First-principles data

| crystal | space group | functional | net magnetization [μB per atom] |
|---|---|---|---|
| monoclinic Ge₄Te₃S | C2/m | r2SCAN+rVV10 | 0.0 |